Calculated properties

atomic F adsorbed on α-cristobalite SiO2(101) with 4.9 single silanols per nm² (coverage 0.61 per nm², reacted: HF (with H from the surface, unbound)) was studied in HSE06-D3//r²SCAN+rVV10 (remark: the same calculation in r2SCAN+rVV10 missed its lab check; other products may be lower), where its energy change on reactive adsorption of the gas-phase molecule (negative if exothermic) equals -1.03 eV.

Within rev-vdW-DF2 with HSE06 band edges, arsenic in an interstitial position in CdI2-type HfS₂ (μ_i = μ_i(pure element) for every species) (remark: a lower state may be missing; the guest may have taken a host atom's site; not converged with the cell's size; not checked against measurements) is found to have a defect formation energy with E_F halfway between the VBM and CBM of 1.07 eV and a q minimizing the formation energy E_f(q) at E_F = E_g/2 above the VBM of 3 e.